Computed values

Task: estimate the MACE-MPA-0 (machine-learned potential) result for Sn5Pb3O12 (P1).
Answer: polycrystalline shear wave velocity 2.062 km/s and elastic-constant Debye temperature T_D 274.7 K

Q: What does GGA-PBEsol give for BeSnPAs (I212121)?
A: The polycrystalline shear wave velocity is 3.154 km/s and the elastic-constant Debye temperature T_D is 379.1 K.

Task: estimate the r²SCAN result for RhCoSi4 (P4/mmm, tetragonal).
Answer: polycrystalline shear wave velocity 3.392 km/s and elastic-constant Debye temperature T_D 475.2 K

Q: What does GGA-PBEsol give for Zn3MgCdS2Te3 (Cm, monoclinic)?
A: The polycrystalline shear wave velocity is 2.068 km/s and the elastic-constant Debye temperature T_D is 232.5 K.

Q: What does MACE-MPA-0 (machine-learned potential) give for Cu2Y2Mg2As3P (Cm, monoclinic)?
A: The polycrystalline shear wave velocity is 2.677 km/s and the elastic-constant Debye temperature T_D is 323.9 K.

Task: estimate the PET-OMat-S (machine-learned potential) result for Zn2LiNaK2Te4 (C222, orthorhombic).
Answer: polycrystalline shear wave velocity 1.220 km/s and elastic-constant Debye temperature T_D 130.0 K

Task: estimate the MACE-MPA-0 (machine-learned potential) result for SnAuAg3 (Cm, monoclinic).
Answer: polycrystalline shear wave velocity 1.228 km/s and elastic-constant Debye temperature T_D 154.7 K

Q: What does MACE-MPA-0 (machine-learned potential) give for In3Zr6C2As (Cm, monoclinic)?
A: The polycrystalline shear wave velocity is 2.730 km/s and the elastic-constant Debye temperature T_D is 335.7 K.

Q: What does optPBE-vdW give for CaAs2O6 (C2/m, monoclinic)?
A: The polycrystalline shear wave velocity is 2.708 km/s and the elastic-constant Debye temperature T_D is 362.8 K.

Task: estimate the Stillinger-Weber (force field) result for ZnCd3Te2S2 (Pmm2, orthorhombic).
Answer: polycrystalline shear wave velocity 2.231 km/s and elastic-constant Debye temperature T_D 244.8 K

Q: What does GGA-PBEsol give for Al3InP2Sb2 (Amm2, orthorhombic)?
A: The polycrystalline shear wave velocity is 2.819 km/s and the elastic-constant Debye temperature T_D is 316.8 K.

Q: What does HISS give for Cr2CoAl3 (P4/mmm) (remark: not the ground state; doubtful: it relaxed to a cell whose proportions differ from the given one's by over 8%)?
A: The polycrystalline shear wave velocity is 4.037 km/s and the elastic-constant Debye temperature T_D is 549.2 K.

Task: estimate the GGA-PBEsol result for CsAuZnTe2 (Cmme).
Answer: polycrystalline shear wave velocity 0.872 km/s and elastic-constant Debye temperature T_D 91.06 K

Task: estimate the r²SCAN result for Sn2ZrSiO8 (Cmm2, orthorhombic).
Answer: polycrystalline shear wave velocity 4.382 km/s and elastic-constant Debye temperature T_D 650.9 K

Task: estimate the GGA-PBEsol result for BaSr3Au2O4I2 (Cm).
Answer: polycrystalline shear wave velocity 1.648 km/s, elastic-constant Debye temperature T_D 188.5 K and harmonic mean of the directional hole effective masses 4.919 m0

Task: estimate the GGA-PBEsol result for RhEuSi (P4/nmm, tetragonal).
Answer: polycrystalline shear wave velocity 2.482 km/s and elastic-constant Debye temperature T_D 303.4 K

Q: What does PET-OMat-S (machine-learned potential) give for Ir3FeRb2As4 (C222, orthorhombic)?
A: The polycrystalline shear wave velocity is 1.944 km/s and the elastic-constant Debye temperature T_D is 227.1 K.

Q: What does GGA-PBEsol give for Cu2Cs2Cl2IBr (Amm2, orthorhombic)?
A: The polycrystalline shear wave velocity is 1.372 km/s and the elastic-constant Debye temperature T_D is 146.3 K.

Q: What does GGA-PBEsol give for Ta3ZrSi2 (Fmm2, orthorhombic)?
A: The polycrystalline shear wave velocity is 3.297 km/s and the elastic-constant Debye temperature T_D is 428.0 K.

Q: What does PET-OMat-S (machine-learned potential) give for Ag2PdLiZr8 (I4/mmm, tetragonal)?
A: The polycrystalline shear wave velocity is 2.244 km/s and the elastic-constant Debye temperature T_D is 271.7 K.

Q: What does GGA-PBEsol give for Ga2CuAuTe2Se2 (C2, monoclinic)?
A: The polycrystalline shear wave velocity is 1.809 km/s and the elastic-constant Debye temperature T_D is 205.8 K.

Task: estimate the PET-MAD-S 1.6 (machine-learned potential) result for CsFrBr2Cl2 (P-1, triclinic).
Answer: polycrystalline shear wave velocity 1.443 km/s and elastic-constant Debye temperature T_D 137.9 K

Q: What does GGA-PBEsol give for Mg3Zn3GeO8 (C2/m)?
A: The polycrystalline shear wave velocity is 3.963 km/s and the elastic-constant Debye temperature T_D is 608.5 K.

Q: What does SevenNet-l3i5 (machine-learned potential) give for Mg2SiGeSb4 (I-4)?
A: The polycrystalline shear wave velocity is 1.744 km/s and the elastic-constant Debye temperature T_D is 183.9 K.

Q: What does PET-MAD-S 1.6+D3(BJ) (machine-learned potential) give for InCd2LiTe3Se (Cm, monoclinic)?
A: The polycrystalline shear wave velocity is 1.589 km/s and the elastic-constant Debye temperature T_D is 167.7 K.

Q: What does GGA-PBEsol give for GaPOSeS2 (P1, triclinic)?
A: The polycrystalline shear wave velocity is 2.300 km/s and the elastic-constant Debye temperature T_D is 272.6 K.

Task: estimate the GGA-PBEsol result for Mg2RhAlIn2 (C2/m).
Answer: polycrystalline shear wave velocity 2.364 km/s and elastic-constant Debye temperature T_D 293.7 K

Task: estimate the GGA-PBEsol result for ordered Mg0.8Zn0.2O (C2/m, monoclinic).
Answer: polycrystalline shear wave velocity 5.121 km/s and elastic-constant Debye temperature T_D 799.2 K

Task: estimate the HSE result for CsCu2F3 (Immm).
Answer: polycrystalline shear wave velocity 1.172 km/s and elastic-constant Debye temperature T_D 150.9 K

Task: estimate the GGA-PBEsol result for GaNb (Cmcm, orthorhombic).
Answer: polycrystalline shear wave velocity 3.108 km/s and elastic-constant Debye temperature T_D 408.6 K

Task: estimate the LDA result for LuInP2O8 (I-4m2).
Answer: polycrystalline shear wave velocity 3.445 km/s and elastic-constant Debye temperature T_D 516.8 K

Task: estimate the PET-MAD-S 1.6 (machine-learned potential) result for PbNa2GeTe3Se (Cm, monoclinic).
Answer: polycrystalline shear wave velocity 0.982 km/s and elastic-constant Debye temperature T_D 106.1 K